tetragonal ordered Ga0.5Al0.5N (space group P4/mmm), biaxial ε_∥ = +0.8%, (001) plane
functional: PBE0@PBE
calculated direct gap E_g,dir: 3.958 eV

bismuthinite (bismuth trisulfide) (space group Pnma)
functional: r2SCAN+rVV10
calculated band-gap energy: 1.59 eV
measured: band gap = 1.3 eV (direct)

orthorhombic FeNiB2 (space group Pmn21), +1.5% uniaxial strain parallel to [100]
functional: PBE
cell volume per atom: 7.9 A^3/atom

orthorhombic WTiO4 (space group Cmmm), +1% uniaxial strain parallel to [010]
functional: PET-MAD-S 1.6 (machine-learned potential)
cell volume per atom: 10.9 A^3/atom

S (space group P3221)
functional: PBE
density ρ: 1.566 g cm⁻³
mean nearest-neighbor separation: 2.071 angstrom
c: 4.406 angstrom
mean distance d_avg of the 2 nearest atoms from the S site: 2.071 angstrom
measured: S (orthorhombic, Fddd): density = 2.1 g/cm³

rhombohedral LaNi2BO6 (space group R32)
functional: PBE
cell volume per atom: 10.4 A^3/atom

monoclinic ScGeSbTe4 (space group P2)
functional: PBE
calculated band-gap energy: 0.00 eV

Na2MgHg (space group P63/mmc)
functional: vdW-DF-cx
compression modulus: 27 GPa

trigonal InBN2 (space group P3m1)
functional: PBEsol
lattice parameter a: 3.040 angstrom
c: 5.189 angstrom
density ρ: 6.143 g cm⁻³
mean nearest-neighbor separation: 1.702 angstrom

Ge2Ga2Te5 (space group P-3m1)
functional: LDA
remark: without LO-TO splitting
highest phonon wavenumber at q = 0 (without LO–TO splitting): 185 1/cm

cubic PbTaSbO6 (space group F-43m)
functional: HSE06@PBE
calculated band-gap energy: 4.74 eV

trigonal GeSi2 (space group P3m1), -2.4% (11-20) biaxial strain, out-of-plane dimension fixed
functional: PET-OMAD-S (machine-learned potential)
remark: without LO-TO splitting
highest phonon wavenumber at q = 0 (without LO–TO splitting): 508 1/cm

cubic lithium iodide (LiI) (space group Fm-3m)
functional: GLLB-SC
calculated band-gap energy: 7.05 eV
measured: band gap = 6.1 eV (rock salt, mostly low-temperature values)

GeSi4C5 (space group Cm)
functional: PBE
calculated band-gap energy: 1.42 eV

CaPb2Ti3O9 (space group P4mm)
functional: PBEsol
cell volume per atom: 12.2 A^3/atom

ScGa2AlN4 (space group Pm)
functional: PBEsol
density ρ: 4.696 g cm⁻³
mean nearest-neighbor separation: 1.929 angstrom
lattice parameter a: 5.173 angstrom
b-axis lattice constant: 3.240 angstrom
c: 5.642 angstrom
lattice parameter β (conventional cell): 90.11 °